DFT results

ordered Cd0.5Zn0.5Se0.5Te0.5 (space group R3m), ε = +1.5% along [1-100], all other strain components zero
functional: PET-MAD-S 1.6 (machine-learned potential)
lowest optical phonon at the zone centre (negative if imaginary): 39.40 cm⁻¹

IrVO3 (space group R3c)
functional: PBE
remark: not the ground state
density: 9.058 g/cm³
mean distance to the nearest neighbour: 2.013 Å
lattice constant a: 5.158 Å
lattice constant c: 13.90 Å
mean distance from the Ir site to its 6 nearest neighbours: 2.085 Å

AuSe3 (space group P4/mmm)
functional: PBE+D3(BJ)
volume: 21.5 Å³/atom

Tl2ZnHgBr6 (space group P4/mmm), at 4.5 GPa
functional: PET-OMAD-S (machine-learned potential)
volume: 27.0 Å³/atom

MnCoPtNi (space group Pmmm), -2.25% biaxial strain in the (100) plane
functional: PBEsol
mean Fermi velocity: 2.614 10⁵ m/s
largest spin moment on one atom: 2.718 μB
mean in-plane stress, positive in tension: -9.101 GPa

KCo2Zn9 (space group P6/mmm), at a pressure of 6 GPa
functional: LAK
density of states within about 0.4 eV of the Fermi level: 0.592 states/eV per atom

CoPdSi (space group P-62m), in the ferromagnetic phase
functional: r²SCAN
density of states within about 0.4 eV of the Fermi level: 0.490 states/eV per atom
spin polarisation near the Fermi level: -57.19 %
largest spin moment on one atom: 1.133 μB

Ge2SiC (space group P3m1)
functional: revPBE
density of states within about 0.2 eV of the Fermi level: 0.416 states/eV per atom
mean Fermi velocity: 6.288 10⁵ m/s